DFT results

formula, space group, system, theory, atomic volume [Å^3/atom]
Ti4W5, #164, +2% biaxial strain in the (10-10) plane, GGA-PBEsol, 15.8